First-principles data

At the DFT-r2SCAN level, Zr4VCN4 [I4mm, no. 107] shows an E_f of -1.61 eV atom⁻¹.

According to DFT-HSE06, RbSnInCl6 [P312] has an E_f of -1.39 eV atom⁻¹.

According to DFT-PBEsol, Hf2Co3Si4 [P21/c] has an E_f of -0.86 eV atom⁻¹.

At the DFT-PBEsol level, Zr4GaSi [P4/mcc, no. 124] shows an E_f of -0.68 eV atom⁻¹.

At the DFT-HSE06 level, BaBiS2F [P4/nmm, no. 129] shows an E_f of -1.86 eV atom⁻¹.

At the PET-OMat-S (machine-learned potential) level, EuMg2SiGe [Cmcm, no. 63] shows an E_f of -0.43 eV atom⁻¹.

At the DFT-r2SCAN level, ordered Hf0.4Zr0.6Se1.4Te0.6 [Cm, no. 8] (remark: doubtful: it includes the strain energy of another functional's geometry) shows an E_f of -1.40 eV atom⁻¹.

According to SevenNet-l3i5 (machine-learned potential), Mg4Zr4Pd7Pt [Cm, no. 8] has an E_f of -0.73 eV atom⁻¹.

According to DFT-PBEsol, Cs3F2Cl [P-3m1, no. 164] has an E_f of -2.43 eV atom⁻¹.

According to rVV10, Ba6GaBiSb [P-6, no. 174] (remark: doubtful: it includes the strain energy of another functional's geometry) has an E_f of -0.65 eV atom⁻¹.

At the DFT-r2SCAN level, Ca2Au2Zn [P4/mbm, no. 127] shows an E_f of -0.64 eV atom⁻¹.

According to DFT-HSE06, Mg4BeZnS4Se2 [Amm2] (remark: doubtful: it includes the strain energy of another functional's geometry) has an E_f of -1.12 eV atom⁻¹.